Calculated properties

vdW-DF2 run on tetragonal Ir2CoPt in P4mm, #99, (110) surface plane, thickness t = 7.6 Å (remark: doubtful) finished: net magnetization = 0.37 μ_B/atom
DFT (PBEsol) run on tetragonal RuCo2CuAl4 in I4/mmm, #139, (100) surface plane, thickness t = 7.9 Å finished: net magnetization = 0.11 μ_B/atom
DFT (r2SCAN) run on trigonal PdFeTe2 in P-3m1, #164, (11-20) surface plane, thickness t = 8.0 Å finished: net magnetization = 0.90 μ_B/atom
DFT (PBEsol) run on BaFeTeO6 in P312, (11-20) surface, 5.1 Å film finished: net magnetization = 0.44 μ_B/atom
DFT (PBEsol) run on FePd4Co2Pt2 in C2/m finished: net magnetization = 0.98 μ_B/atom
DFT (PBEsol) run on rhombohedral SmOF in R-3m, #166, (0001) surface plane, thickness t = 6.4 Å finished: net magnetization = 1.67 μ_B/atom
hybrid DFT (HSE06) run on K2Na3LiNi2O4 in C222 finished: net magnetization = 0.17 μ_B/atom
WC run on Y2FeAl4Ga2 in I4/mmm finished: net magnetization = 0.15 μ_B/atom
DFT (PBEsol) run on rhombohedral NiGaO3 in R-3, #148, (100) surface plane, thickness t = 8.2 Å finished: net magnetization = 0.20 μ_B/atom
DFT (LDA) run on orthorhombic Rh3Ni2Pt2 in Cmcm, #63 finished: net magnetization = 0.00 μ_B/atom
DFT (PBEsol) run on tetragonal GdNi4As2 in P4_2/mnm, #136 finished: net magnetization = 1.01 μ_B/atom
HISS run on rhombohedral GdCuO2 in R-3m, #166 finished: net magnetization = 1.75 μ_B/atom